Computed values

[r²SCAN+rVV10] otherwise hydrogen-covered GaN(0001) surface, reaction N2H4(g) + Cl* → N2H3* + HCl(g) (exchange with a surface group; the molecule's H atom bonds to the surface group's Cl atom, and the rest of the molecule stays on the surface) at a surface Ga atom, H on three top atoms in four, a neighbouring Ga bears H, 1.05 nm² cell (remark: the saddle covers only part of the step): transition-state Bader charge of the reacting Ga atom = 1.66 e, transition-state Bader charge of the reacting Cl atom = -0.64 e, transition-state Bader charge of the reacting N atom = -0.69 e, transition-state Bader charge of the reacting H atom = 0.38 e
[DFT (PBEsol)] hydroxylated m-HfO2(-111) (2.3 terminal OH and 2.3 μ-OH per nm²), band of the antisymmetric N-C stretch of CH3 bonded to N (one mode per cell) at the reacting site after the step O-H* + SiMe2(NMe2)2 → O-SiMe2(NMe2)* + HNMe2, 1.3 nm² cell (remark: not checked against measurements; the product may have lower forms): out-of-plane IR intensity per cell = 0.0 km/mol
[HISS] O vacancy decorated with 2 H atoms near the amorphous ZrO2/amorphous Al2O3 interface, 0.1 Å into the amorphous Al2O3 from interface 1 (remark: one site in one model; shallow levels aren't counted; the passivant doesn't stay bonded at the defect; includes a wider rearrangement of the stack): stable charge state at the a-ZrO2 VBM = 4 e, stable defect charge for the Fermi level at the bottom of the conduction band of amorphous ZrO2 = -1 e
[HSE06 on r²SCAN geometries] a-InZnO (In:Zn = 2:1), O atom (bonded to 4 In; 3.46 Å from the defect) (the lower in coupling of 2 such) at an O vacancy (charge 0; the missing O was bonded to 2 In and 1 Zn; nearest metals In at 1.5 Å, In at 1.9 Å, Zn at 2.1 Å, Zn at 3.6 Å and In at 3.6 Å) (remark: such values missed their lab check; a learned potential made the glass; includes a lasting rearrangement of the glass): ¹⁷O C_Q = -2.88 MHz
[PBEsol on r²SCAN+rVV10 geometries] antipolar o-Hf0.5Zr0.5O2 (011) film (Pbca, freestanding, 8 cation layers thick), indexed on a 10.0 × 5.2 × 5.1 Å cell, Hf and Zr in alternate planes, with 3 H2O taken up on each face per 73 Å² cell (remark: not checked against measurements): formation energy relative to monoclinic P21/c bulk and gas-phase H2O at 0 K = 181.0 meV per cation, parent bulk phase energy with the monoclinic (P21/c) bulk set to zero = 40.9 meV per cation
[optB86b-vdW on r²SCAN geometries] TiSi (Pnma), Hf on Si's site, rich limits set by the pure elements or spontaneous vacancies, ignoring other compounds (remark: not checked against measurements): Hf impurity formation energy in the Ti-rich limit, referenced to bulk Hf = 2.11 eV, Hf impurity formation energy in the Si-rich limit, referenced to bulk Hf = 3.65 eV
[DD-r²SCAN] monoclinic ZrO2 (P21/c), La on Zr's site, net spin 3 μB at charge +2 and 2 μB at charge +1 (remark: the same atoms are lower as another defect; the host also self-traps holes; such values missed their lab check): Franck-Condon photoionization energy for hole release from charge +2 = 2.09 eV
[rev-vdW-DF2] reaction Ru(cymene)(chd)* → Ru(cymene)* + chd* on Ru(10-15) precovered with 11.8 H per nm², 1.69 nm² cell, chd: 1,3-cyclohexadiene, cymene: p-cymene (remark: this method missed its lab check on clean surfaces' barriers; the barrier may be far too high, as the path may not begin at the reactant's lowest pose): apparent activation energy relative to the gas-phase reactant = -3.21 eV, transition-state energy relative to that on the clean surface, both referenced to the gas phase = 1.97 eV
[PBEsol ΔSCF on r²SCAN+rVV10 geometries] clean Al(111), surface Al atom (bonded to 8 Al, and to O of the adsorbate; level with the adsorbate-free surface's top heavy atom; one of 2 alike) beside the adsorbed product of the step OMe* → O* + CH3* (earlier: OMe is adsorbed alone), coverage 0.91 per nm² (remark: its lab check passed, but had no case like this; the product may have lower forms): Al 2p3/2 core-level binding energy (CLBE, Fermi-level reference, aligned to one measured peak) = 73.10 eV, XPS chemical shift of Al 2p3/2 from the substrate component = 0.46 eV
[r2SCAN meta-GGA] Al7BN8 (Cm), Na dopant on an Al site, an ordered alloy, on the 4b site with 4 N neighbours at a mean 1.90 Å (remark: a lower state may be missing): unpaired electron count at charge -1 = 1, unpaired electron count at charge -2 = 0.0
[G0W0@ωB97X-D3(BJ)//ωB97X-D3(BJ)] gaseous CoCp(C2H4), name: (cyclopentadienyl)(ethylene)cobalt (remark: not checked against measurements): electron binding energy of occupied level 13, numbered downward from the highest with degenerate levels taken together = 12.8 eV, electron binding energy of occupied level 14, numbered downward from the highest with degenerate levels taken together = 12.8 eV, electron binding energy of occupied level 15, numbered downward from the highest with degenerate levels taken together = 13.0 eV, electron binding energy of occupied level 16, numbered downward from the highest with degenerate levels taken together = 13.3 eV, electron binding energy of occupied level 17, numbered downward from the highest with degenerate levels taken together = 13.4 eV, electron binding energy of occupied level 18, numbered downward from the highest with degenerate levels taken together = 13.5 eV
[r2SCAN meta-GGA] a-GaZnO (Ga:Zn = 5:1), O atom (bonded to 3 Ga and 1 Zn; 2.90 Å from the defect) at an O vacancy (charge 0; the missing O was bonded to 3 Ga and 1 Zn; nearest metals Ga at 1.4 Å, Ga at 1.8 Å, Zn at 2.6 Å, Ga at 2.8 Å and Ga at 3.5 Å) (remark: such values missed their lab check; a learned potential made the glass; includes a lasting rearrangement of the glass): ¹⁷O C_Q = 2.82 MHz, ηQ = 0.80
[ωB97M-V/SMD//B3LYP-D4] HF-mediated cleavage of the Si(CH3)2-O Si-O bond in ring Si(CH3)2O(SiH2O)3 (low-k organosilicate cluster model), in water, 3 further explicit waters, etchant at 1 mol/L, associative path (remark: this method missed its lab check; in ωB97M-V/SMD it lies below a neighboring minimum, so is no barrier from that side): free energy of TS1 with respect to the isolated reactants at 25 °C (Si–F formation with 2 H transfers) = 93.7 kJ/mol, ΔG_TS2 (Si-O breaking + 2 H transfers, T = 25 °C, relative to the free reactants) = 88.4 kJ/mol
[optB88-vdW on rev-vdW-DF2 geometries] pristine (110) face of RuAl, ordered monolayer of the alcohol C18H38O (R-OH → RO* + ½ H2, R = octadecyl), 5.32 molecules per nm², 2 per cell (remark: not checked against measurements; r2SCAN+rVV10's magnetism here may be an artefact): reaction energy per molecule relative to the uncoated surface and gas-phase molecules (negative = favorable) = -3.18 eV
[finite-field PBEsol] (2×1)-reconstructed Si(100) surface with each dimer atom capped by a single H, those unreacted Si-H bonds that were held in place (4 per cell) around the step Si-H* + Hf(OMe)4 → Si-Hf(OMe)3* + MeOH, 1.2 nm² cell (remark: not checked against measurements; each bond is taken as a local mode): summed IR stretch intensity (before the step, E ⊥ surface) = 55 km/mol
[rev-vdW-DF2] reaction MoHCp(CO)3* → MoH(CO)3* + (Cp)* on Mo(110) precovered with 9.1 NH per nm², 1.75 nm² cell (remark: this method missed its lab check on clean surfaces' barriers; the layer has a lower arrangement that the search missed; the barrier may be far too high, as the path may not begin at the reactant's lowest pose; only an estimate, as no saddle converged): apparent activation energy relative to the gas-phase reactant = -1.09 eV